First-principles data

A neutral vacant F site in monoclinic POF (P2_1) (36-atom cell) was studied in DD-r2SCANH, where its calculated widest gap near the Fermi level equals 5.315 eV, its calculated gap between filled and empty levels equals 5.315 eV, its net spin moment of the cell equals 1 μB and its largest spin moment on one atom equals 0.208 μB. A neutral Co-on-Al antisite in trigonal Y3CoAl3Si2 (P31m) (27-atom cell, from the pure elements) was studied in DFT-PBEsol, where its formation energy equals 1.20 eV. Within DFT-PBEsol, a Mo-for-Mn substitution (site 1 of 2) in monoclinic Mn3Rh2Se8 (C2/m) (1 in 6) (remark: not the ground state; doubtful) is found to have a density of states within about 0.4 eV of the Fermi level of 0.543 states/eV per atom, a spin polarisation near the Fermi level of -3.25 %, a net spin moment of the cell of 14.09 μB and a largest spin moment on one atom of 3.959 μB. Within DFT-r2SCAN, a (100)-oriented orthorhombic Pt4CuAl3 surface (Fmmm) (4.0 Å film) is found to have a work function of 4.82 eV. Within DFT-r2SCAN, the (001) surface of Ba2CuP2O8 (C2/m) (6.6 Å film) (remark: not the ground state) is found to have a surface energy of 0.37 J/m². A neutral N interstitial in monoclinic ScIn6GaN8 (Pm) (32-atom cell) was studied in HSE12s, where its calculated widest gap near the Fermi level equals 0.967 eV, its calculated gap between filled and empty levels equals 0.967 eV, its net spin moment of the cell equals 1 μB and its largest spin moment on one atom equals 0.324 μB. rhombohedral Cs4HgP2 (R-3m) was studied in DFT-r2SCAN, where its electron effective mass equals 0.33 electron masses. A P-for-Se substitution in rhombohedral KBiSeTe (R3m) (1 in 7) was studied in r2SCAN+D3(BJ) (remark: doubtful: the moment doesn't fit the electron count, so bands are partly filled on this k-mesh), where its net spin moment of the cell equals 0.783 μB and its largest spin moment on one atom equals 0.204 μB.